Task: estimate the r2SCAN ΔSCF on r2SCAN+rVV10 geometries result for a surface Zn atom (bonded to O and F, and to C of the adsorbate; 0.1 Å below the adsorbate-free surface's top heavy atom) beside reacted InMe3 (split into C2H6In (on F and O) and CH3 (on Zn)) on fluorinated ZnO(10-10) surface of wurtzite, 11.9 F per nm² (coverage 0.75 per nm²) (remark: its lab check passed, but had no case like this; the surface is metastable, as it has a lower form; other products may be lower).
Answer: Zn 2p3/2 binding energy shift relative to the substrate peak 0.64 eV, Zn 2p3/2 XPS shift due to initial-state effects, measured from the substrate's own peak 0.39 eV and core-hole screening contribution to the Zn 2p3/2 BE shift relative to the substrate signal 0.25 eV